| compound | space group | case | method | remark | result |
|---|---|---|---|---|---|
| double perovskite Ba₂InNbO₆ | - | In antisite on the Nb site, at the allowed chemical potentials that minimize its formation energy | r2SCAN with HSE06 band edges | further charges may be stable | formation energy in the -2 charge state with the Fermi level at the valence band maximum 4.42 eV |
| AuGaBi₃ | Ima2 | - | r2SCAN+rVV10 | - | principal component of the electric field gradient at the gold site 16.7 ×10²¹ V/m²; EFG asymmetry parameter η at the Au site 0.37; modulus of the gold nuclear quadrupole coupling e²Qq/h 221 MHz; highest Au NQR frequency 113 MHz |
| Fr₂AgAuCl₆ | I4/mmm | gold-197 Mössbauer spectra | r2SCAN+rVV10 | - | Au Mössbauer ΔE_Q -0.42 mm/s; principal component of the electric field gradient at the gold site -3.96 ×10²¹ V/m²; EFG asymmetry parameter η at the Au site 0.00 |
| MgIrSb | Pnma | - | r²SCAN | - | principal component of the electric field gradient at the iridium site 17.7 ×10²¹ V/m²; EFG asymmetry parameter η at the Ir site 0.48 |
| Mg₂MnNbO₆ | P1 | - | r2SCAN+U | - | RMS atomic displacement (Nb, a axis, 298 K) 0.058 angstrom; u_rms(Nb) along b at 298 K 0.056 angstrom; √⟨u_c²⟩ of Nb at 298 K 0.057 angstrom; RMS atomic displacement (O, a axis, 298 K) 0.071 angstrom; u_rms(O) along b at 298 K 0.070 angstrom; √⟨u_c²⟩ of O at 298 K 0.072 angstrom |
| K₂CrAs₂ | Ibam | - | r2SCAN + SOC | - | magnetocrystalline anisotropy energy per unit volume 0.029 MJ/m³; magneto-crystalline anisotropy energy E_MCA 0.027 meV per magnetic atom |
| LaIr | P63/mmc | - | r²SCAN | - | principal component of the electric field gradient at the iridium site -44.4 ×10²¹ V/m²; EFG asymmetry parameter η at the Ir site 0.00 |
| TlOs(SO₄)₂ | C2/m | - | r²SCAN | - | principal component of the electric field gradient at the osmium site -27.7 ×10²¹ V/m²; EFG asymmetry parameter η at the Os site 0.86; modulus of the osmium nuclear quadrupole coupling e²Qq/h 577 MHz; highest Os NQR frequency 322 MHz |
| Ba₃W₂O₉ | R3̄c | Y substitutional on Ba | r2SCAN with HSE06 band edges | further charges may be stable | E_c − ε(+/-) 0.97 eV |
| Cs₂PbNp₂Se₆ | C2/m | - | r2SCAN+rVV10 | - | average Bader volume of Cs 39.0 Å^3; average Bader volume of Pb 26.4 Å^3; average Bader volume of Np 20.6 Å^3; average Bader volume of Se 37.8 Å^3 |
| VMoO₅ | Cm | - | r2SCAN+U+rVV10 shifted to the HSE06 gap | - | coefficient of direct absorption for 589 nm light 12 per μm; ideal solar cell efficiency for a 0.5 μm thick absorber with direct absorption only 26.4 % |
| BaCa₂Te₃ | P3̄m1 | hole carriers | HSE06 + SOC | - | Seebeck coefficient at 600 K and a carrier concentration of 1e+21 cm⁻³ 42 μV K⁻¹ |
| Li₂Ti₆O₁₃ | C2/m | Nb substitutional on Ti, 4i site at (0.12, 0, 0.09), under the growth conditions most favorable for the defect | r2SCAN with HSE06 band edges | further charges may be stable | formation energy with the Fermi level at midgap -1.37 eV |
| BaRhSi | P4/nmm | - | r2SCAN+rVV10 | - | principal component of the electric field gradient at the barium site -8.26 ×10²¹ V/m²; modulus of the barium nuclear quadrupole coupling e²Qq/h 47.1 MHz; highest Ba NQR frequency 23.6 MHz; principal component of the electric field gradient at the rhodium site 1.54 ×10²¹ V/m²; principal component of the electric field gradient at the silicon site -0.13 ×10²¹ V/m² |
| BaCu₂Te₂ | Pnma | - | GW (G0W0 from r2SCAN) | - | calculated smallest direct gap 1.39 eV; calculated band-gap energy (incl. SOC) 1.29 eV; calculated E_g^dir (with SOC) 1.29 eV |
| PtO₂(100) with a BaSrTi₂O₆(100) [perovskite (110)] overlayer | - | - | r2SCAN+rVV10 | - | interface dipole -2.15 eV |
| Ag₃VO₄ | C2/c | - | GW (G0W0 from r2SCAN) | - | calculated energy band gap 2.19 eV |
| Bi₂TeS₂ | R3m | S vacancy, 3a position with (x, y, z) = (0, 0, 0.83) | DD-RSH-CAM | further charges may be stable | ε(2+/0) − E_v 1.03 eV; E_c − ε(2+/0) 0.05 eV |
| BaAuZnGe₂ | I4̄m2 | - | r²SCAN | - | modulus of the gold nuclear quadrupole coupling e²Qq/h 99.4 MHz; highest Au NQR frequency 49.7 MHz |
| SrAuZn | Pnma | - | r²SCAN | - | modulus of the gold nuclear quadrupole coupling e²Qq/h 171 MHz; highest Au NQR frequency 85.8 MHz |
| CaIrIn₄ | Pmma | conduction electrons | r2SCAN + SOC | The undoped crystal's own electrons and holes change the coefficient by 10 μV/K or more up to 10²¹ per cm³ at 300 K, up to 10²¹ at 600 K and up to 10²¹ at 900 K, and the second set's often at heavier doping and lower temperature too. Those values, of which some even have their sign reversed, hang on the overlap, and on giving electrons and holes the same relaxation time. HSE06 gives these bands no gap | Seebeck coefficient at 300 K and a carrier concentration of 1e+18 cm⁻³ 1 μV K⁻¹; Seebeck coefficient at 300 K and a carrier concentration of 1e+19 cm⁻³ 1 μV K⁻¹; Seebeck coefficient at 300 K and a carrier concentration of 1e+21 cm⁻³ 4 μV K⁻¹ |
| Y₂CoAgC | P4/mmm | - | r2SCAN + SOC | - | cobalt orbital moment m_orb for S ∥ a 0.045 μ_B |
| K(110)/BaF₂(111) (fluorite structure) stack | - | - | r2SCAN+rVV10 | this method failed a lab check: a work of adhesion's change between two substrates | θ_c 54 degrees |
| SrYCuTe2S | Cmcm | - | r2SCAN + SOC | The undoped crystal's own electrons and holes change the coefficient by 10 μV/K or more up to 10¹⁸ per cm³ at 900 K, and the second set's often at heavier doping and lower temperature too. Those values hang on the gap, and on giving electrons and holes the same relaxation time. r2SCAN usually makes a gap too narrow. HSE06 gives these bands a gap of 1.04 eV | σ/τ at zero doping and T = 300 K 1.5e-06 ×10¹⁸ per Ω m s |
| PdVO4 | I41md | - | r²SCAN | - | √⟨u_c²⟩ of Pd at 298 K 0.049 angstrom; root-mean-square displacement of palladium perpendicular to the c axis at 298 K 0.051 angstrom; √⟨u_c²⟩ of V at 298 K 0.062 angstrom; root-mean-square displacement of vanadium perpendicular to the c axis at 298 K 0.090 angstrom; √⟨u_c²⟩ of O at 298 K 0.064 angstrom; root-mean-square displacement of oxygen perpendicular to the c axis at 298 K 0.076 angstrom |
| Pnnm FeSe2(101) on Fd-3m Ge(110) | - | - | r2SCAN+rVV10 with HSE06 band edges | - | E_v(film) - E_v(substrate) -0.75 eV; E_c(film) - E_c(substrate) 0.14 eV |
| Ag2Te2O7 | Imma | - | HSE06 + SOC | The holes are so heavy that they may hop rather than move in bands, which the calculation assumes | undoped thermopower S at 600 K with relaxation time inversely proportional to the DOS -533 μV K⁻¹; undoped thermopower S at 900 K with relaxation time inversely proportional to the DOS -354 μV K⁻¹ |
| LaAu₂Ga₂Sn | P3̄m1 | gold-197 Mössbauer spectra | r²SCAN | - | Au Mössbauer ΔE_Q 1.41 mm/s; principal component of the electric field gradient at the gold site 13.3 ×10²¹ V/m²; EFG asymmetry parameter η at the Au site 0.00 |
| CaYMn₄Ge₄ | P4/mmm | - | r2SCAN + SOC | - | orbital moment μ_L of Mn for spins parallel to the c axis 0.012 μ_B; manganese orbital moment m_orb for S ∥ a 0.013 μ_B |
| KBa₂Os₃O₁₂ | R3̄m | - | r²SCAN | - | principal component of the electric field gradient at the osmium site -16.5 ×10²¹ V/m²; EFG asymmetry parameter η at the Os site 0.10; modulus of the osmium nuclear quadrupole coupling e²Qq/h 343 MHz; highest Os NQR frequency 172 MHz |
| Mg₂InWO₆ | P1 | - | r2SCAN+U | - | rms vibrational amplitude of magnesium along a single axis at T = 0 K 0.050 angstrom; rms vibrational amplitude of indium along a single axis at T = 0 K 0.032 angstrom; rms vibrational amplitude of tungsten along a single axis at T = 0 K 0.026 angstrom; rms vibrational amplitude of oxygen along a single axis at T = 0 K 0.053 angstrom |
| Mg₂SiO₄(101) with a CoGe₂(110) overlayer | - | - | r2SCAN+rVV10 | this method failed a lab check: work of separation | work of separation (WoS) 1.24 J m-2 |